DFT results

Q: What does PBEsol on r²SCAN+rVV10 geometries give for a free-standing (010) film of 6 cation layers cut from antipolar orthorhombic (Pbca) Hf0.5Zr0.5O2 (indexed on a 10.0 × 5.2 × 5.1 Å cell, Hf and Zr in alternate planes, with 2 HF taken up on each face per 51 Å² cell) (remark: not checked against measurements; the bare film is only metastable)?
A: The E_ads per HF on the clean slab (negative if exothermic) is -2.476 eV.

Q: What does r²SCAN+rVV10 give for a freestanding (100)-oriented antipolar Pbca ZrO2 thin film with a thickness of 6 cation layers (indexed on a 10.1 × 5.3 × 5.1 Å cell, with 1 HCl taken up on each face per 27 Å² cell) (remark: not checked against measurements; the bare film is only metastable)?
A: The E_ads per HCl on the clean slab (negative if exothermic) is -2.182 eV.